Compound  Space group  System  Method  Remark  Result  experimental value
monoclinic ordered Hf0.5Ti0.5NCl  P21/m  nanosheet, 1 layer  PBE+D3(BJ)  -  E_form -1.74 eV per atom  -
corundum-type In2O3  R-3c  (0001)-oriented surface, 9.8 Å film  DFT (PBEsol)  doubtful: it includes the strain energy of another functional's geometry  surface energy per unit area 1.11 J m-2  -
wurtzite GaSb  -  (10-10)-oriented surface, 11.4 Å film  DFT (PBE)  -  surface energy per unit area 0.37 J m-2  -
rutile-type ZrO2  P42/mnm  -  HSE06@PBE  -  calculated maximum gap around the Fermi energy 5.507 eV; calculated occupied-unoccupied gap 5.507 eV  ZrO2 (phase not stated): band gap 5.8 eV (indirect)
hexagonal Ga2PtZr6  P-62m  neutral Zr vacancy (14-fold site), 27-atom cell  DFT (PBE)  -  greatest distance moved by any host atom 0.196 Å  -
monoclinic In2Sc3YP2N4  C2/m  -  DFT (PBEsol)  -  E_form -0.94 eV per atom  -
monoclinic Al2In3NAs4  Cm  Al-site Ga (site 2 of 2), 1 in 6  DFT-LDA  -  calculated occupied-unoccupied gap 0.000 eV  -
rhombohedral GeBiSbTe4  R3m  nanosheet, 2 layers  DFT-LDA  doubtful  VBM depth below vacuum 4.99 eV  -
Cu3Si  -  (100) slab, about 7 Å thick, with Au for the outermost Cu  DFT (PBEsol)  -  mean nearest-neighbour distance 2.496 Å; out-of-plane distance between the outermost atoms 6.520 Å; nearest-neighbour distance from a substitution site to the rest of the slab 2.432 Å  -
orthorhombic WTe2  Pmn21  -  DFT (PBE)  -  electronic DOS in a window of about ±0.4 eV centered on the Fermi energy 0.288 states/eV per atom  -
trigonal ordered Cd0.5Zn0.5O  P3m1  (11-20)-oriented surface, 6.9 Å film  PBEsol+D3(BJ)  -  calculated band-gap energy 0.90 eV  -
trigonal Se  -  Sb on a lattice site, 1 in 27  PBE+D3(BJ)  doubtful  total magnetization of the cell 0.154 Bohr magnetons; max. atomic spin moment m_s 0.024 Bohr magnetons  -
IrCo3  P-6m2  neutral Co vacancy (next to 9 Co and 3 Ir), 36-atom cell  DFT (PBEsol)  -  average outward breathing displacement of the defect's nearest neighbours -0.009 Å; greatest distance moved by any host atom 0.040 Å  -
tetragonal MoReO6  P4mm  -  AM05  -  electronic DOS in a window of about ±0.4 eV centered on the Fermi energy 0.166 states/eV per atom  -
Hf2TiN3  I4/mmm  -  PET-OMAD-S (machine-learned potential)  -  E_form -1.93 eV per atom  -
monoclinic ordered Sn0.125Ge0.875Se0.625Te0.25S0.125  Pm  -  rev-vdW-DF2  -  CBM effective mass 0.23 m_e  -